Calculations on a V_O in a stack of (001) m-HfO2 between (001) Ti3AlC electrodes (4.1 angstrom from the electrode's outer atomic plane at interface no. 1, inside monoclinic HfO2, bonding partners 4 Hf, 7.5×10¹³ per square centimetre) with DFT-HSE06 (remark: one site in one model; includes a false magnetism of the electrode) yield an electron transfer to the electrode from the defect (QTAIM/Bader), number of electrons of -0.07 and a shortest distance between Hf atoms across the vacancy of 3.38 Å. Calculations on the reaction O-Ti(OMe)3* + H2O → O-Ti(OH)(OMe)2* + MeOH (co-reactant's ligand exchange; following O-H* + Ti(OMe)4 → O-Ti(OMe)3* + MeOH; the grafted Ti is bonded to one O and one OH of the surface) on α-cristobalite SiO2(101) with 4.9 single silanols per nm² (1.63 nm² cell) with rev-vdW-DF2//r2SCAN+rVV10 (remark: not checked against measurements) yield an energy of adsorption of the unreacted species (exothermic taken as negative) of -0.72 eV, a reaction energy after byproduct desorption, relative to the separated reactants of 0.13 eV, an overall reaction energy at the most favourable site found (isolated reactants → isolated products) of 0.14 eV, an energy of reaction with all products still adsorbed, relative to the isolated reactants of -0.57 eV and a volatile by-product desorption energy of 0.71 eV. With PBEsol ΔSCF on r2SCAN+rVV10 geometries, we obtain for a C atom (bonded to 3 H and F) of intact adsorbed CH3F on bare TiN(100) (coverage 0.86 per nm²) (remark: not checked against measurements; the hole is probably overscreened in this small cell) a ΔBE(C 1s) vs. C bonded to 3 H and F in CH3F(g) (adsorbate-free surface work function added) of -2.76 eV. Calculations on the pre-reaction complex of the gas-phase protolysis InF3 + HN(CH3)2 → In(N(CH3)2)F2 + HF (2S+1 = 1) with PBE0-D3(BJ)//ωB97X-D3(BJ) (remark: not checked against measurements) yield a H − H(separated reactants) at 298 K of -156.4 kJ mol⁻¹. Calculations on interstitial vanadium (V, which isn't a vacancy) in zinc-blende SiGe (F-43m) (an ordered alloy, charge +1, spin 2, about Td symmetry, nucleus: Si with 4 Ge at 2.40 Å, 4.62 Å from the atom with the most spin, mean of 12 alike) with DFT-HSE06 (remark: the ground state is unsure; a mean over unlike nuclei or directions) yield a net unpaired spin inside the atomic Voronoi polyhedron of 0.005 electrons, a s contribution to the site's PAW-sphere spin magnetisation of 0.001 electrons, an integrated p spin density inside the atomic PAW sphere of -0.002 electrons and a d-orbital spin population in the atom's PAW sphere of 0.001 electrons. Calculations on nitrogen on the oxygen site in ordered Hf0.5Zr0.5O2 (Pc) (polar orthorhombic phase, Hf and Zr in alternate (001) planes, charge +2, at a 3-fold site of O, C1 symmetry, local vibrational mode: the only one, mainly a stretch of O-N) with DFT-r2SCAN yield a proportion of the vibrational mode's kinetic energy localised on the nitrogen of the defect of 0.53 and a mode kinetic energy fraction on O at 1.40 Å from the defect's N of 0.45. Calculations on Cu-segregated Ir(111)/TiN(001) coincidence interface (most compressed Ir site substituted (one solute per 1.02 nm²), 16:11 commensurate cells, misorientation 4.3°, TiN strains 3.6% and 0.3%) with DFT-r2SCAN (remark: not checked against measurements; an idealized interface, with no sites tried inside the TiN) yield a segregation energy relative to a substitutional site in bulk Ir (negative = favorable segregation) of -0.26 eV. With PBEsol on r2SCAN geometries, we obtain for magnesium on the hafnium site in HfN (Fm-3m) (remark: not checked against measurements) a Mg impurity formation energy, referenced to bulk Mg and bulk Hf of 1.04 eV. Calculations on the reaction CH3NC(CH3)NCH2* → CH3NC(CH3)NCH* + H* on Al/Ru-terminated RuAl(110) with RPBE//rev-vdW-DF2 (remark: not checked against measurements) yield a reaction energy for separately adsorbed reactants and products of -0.54 eV. With r2SCAN + harmonic transition-state theory, we obtain for a Si dangling bond (backed by three Si, a centre of the Pb family) near the interface of (001) silicon with a SiO2 overlayer (0.9 Å into the Si from interface 1, total charge 0, reaction: Si-F + H2O → Si-OH + HF) (remark: one path at one site in one model; the reactants have a lower arrangement; only H's modes are counted, with one too many at the saddle; no tunnelling; not checked against measurements) a forward H/D kinetic isotope effect at 125 °C of 2.4 and a forward H/D kinetic isotope effect at 400 °C of 1.6. With PBEsol ΔSCF on r2SCAN+rVV10 geometries, we obtain for a C atom (in C3H9Si; bonded to 3 H and Si; one of 3 alike) of reacted SiMe3Cl (split into C3H9Si (on O) and Cl (on La)) on clean hexagonal La2O3(0001) (at a coverage of 0.83/nm²) (remark: its lab check passed, but had no case like this; other products may be lower; a little less sure, as it converged slowly) a C 1s binding energy (referenced to the vacuum level of the adsorbate-free surface, calibrated to one measured line) of 288.97 eV. With DFT-PBEsol, we obtain for the band of the bend of OH bonded to three Al (the 2nd highest in wavenumber of 4 such; one mode per cell) at the reacting site after the step O-H* + HfCl4 → O-HfCl3* + HCl on (1-102)-oriented α-Al2O3 with a hydroxylated surface (4.1 terminal and 4.1 bridging OH sites/nm²) (computational cell 1.2 nm² in area) (remark: not checked against measurements; the product may have lower forms; rough, from few k-points) an IR intensity per cell summed over both in-plane directions of 72 km/mol. With RPBE-D3//r2SCAN+rVV10, we obtain for ZnEt2 adsorbed on bare GaP(110) (coverage 0.80 per nm², reacted: split into ZnC2H5 (on P) and C2H5 (on Ga), 1 Zn-C bond opened) (remark: the same calculation in r2SCAN+rVV10 missed its lab check; other products may be lower) a reactive chemisorption energy, gas-phase reference (negative = exothermic) of -1.63 eV. Calculations on ZrO2 with the antipolar Pbca structure (polar-phase (101) in-plane lattice, ε_∥ = +3%, this phase in its lowest-energy epitaxial orientation) with DFT (LDA) (remark: not checked against measurements) yield a pseudocubic lattice parameter, shortest axis of 5.077 Å, an intermediate pseudocubic lattice constant of 5.114 Å and a max(a_pc, b_pc, c_pc) of 5.167 Å. Calculations on an O atom (bonded to 2 Ga and 1 Zn; 3.96 Å from the defect) at interstitial H (charge +1; as a hydroxyl; nearest metals Ga at 2.5 Å, Ga at 2.6 Å, Ga at 2.7 Å, Zn at 2.9 Å and Ga at 2.9 Å) in a-GaZnO (Ga:Zn = 2:1) with DFT-r2SCAN (remark: such values missed their lab check; a learned potential made the glass; includes a lasting rearrangement of the glass) yield a NQCC C_Q for ¹⁷O of 4.63 MHz and a η (EFG) of 0.31. With HSE06 ΔSCF on r2SCAN+rVV10 geometries, we obtain for a C atom (in C5H3F6O2; bonded to 3 F and C; one of 2 alike) of reacted hexafluoroacetylacetone (enol) (turned into C5H3F6O2 (with H from the slab, on Si)) on hydrogen-passivated Si(100)-2×1 surface with a single H on every dimer atom (at a coverage of 0.85/nm²) (remark: not checked against measurements; other products may be lower) a C 1s core-level shift relative to C bonded to 3 F and C in gas-phase Hhfac, averaged over 2 such atoms of -1.95 eV. With ωB97M-V//ωB97X-D3(BJ), we obtain for the gas-phase dissociation Cu(acac)(NMe3) → Cu(acac) + NMe3 (acac: acetylacetonato) (remark: not checked against measurements) a 0 K bond dissociation energy of 1.27 eV. With HISS, we obtain for W replacing Hf near the interface of an amorphous HfO2 layer on amorphous InGaZn4O7 (z = 0.6 Å into a-HfO2 (z = 0 at interface 1), bonding neighbors: 5 O) (remark: one site in one model; the same calculation in HSE06 missed its lab check) an E(+2/+1) − E_V, with E_V of amorphous InGaZn4O7 of 3.25 eV. Calculations on a single Ti adatom on monolayer WS2 with DFT-PBEsol (remark: the same calculation in r2SCAN+rVV10 missed its lab check on metal adatoms; a closer site of lower spin may have been missed; the adatom is metastable, as it's lower once it enters or rearranges the surface) yield an E_ads (vs. isolated atom, negative = bound) of -2.516 eV. Calculations on a supported Fe_5 cluster on bare RuO2(110) (lowest-energy 2D structure, lying flat) with DFT-PBEsol (remark: the slab's magnetism may be an artefact) yield a minimum intra-cluster Fe-Fe bond length of 2.30 Å, a shortest bond length to surface O of 1.84 Å, a net Bader charge of the cluster of 3.16 e, a total Hirshfeld spin moment of the cluster of 15.0 Bohr magnetons and an adhesion energy relative to the free cluster frozen in its supported geometry (positive = bound) of 13.28 eV. Calculations on one N2 molecule in B-doped silica glass with B/Si = 4/15 (simulated as Si30B8O72) (lowest-energy site in one cell, centered 3.16 Å from the nearest atom of the pristine glass, shortest contact N–O 3.08 Å) with rev-vdW-DF2 on r2SCAN+rVV10 geometries (remark: not checked against measurements; the glass is a bond-switching model) yield an E(host + dissolved gas) − E(host) − E(free gas) of -0.27 eV. Calculations on gaseous ZrCl3(NCO) (name: trichloro(isocyanato)zirconium) with CCSD(T)//ωB97X-D3(BJ) (remark: not checked against measurements) yield a first vertical ionization energy of 11.50 eV, an IP_ad of 11.01 eV, a vertical electron affinity EA_v of 0.99 eV, an adiabatic electron affinity (EA_a) of 1.62 eV and a vertical electron detachment energy of the anion of 2.30 eV. With ωB97X-D3(BJ), we obtain for the gas-phase protolysis Co(EtCp)2 + HI → Co(EtCp)I + EtCpH (EtCpH: 1-ethylcyclopentadiene) a 298 K reaction entropy at 1 bar of 79.6 J/(mol K) and a ZPE correction to ΔH_rxn of 10.3 kJ mol⁻¹. Calculations on zinc on the aluminum site in MgAl2O4 spinel with DFT-HSE06 (remark: a lower state may be missing; a further charge may be stable; not checked against measurements) yield a maximum stable charge state, q_max of 1 e and a lowest value of q among the stable charge states of -1 e.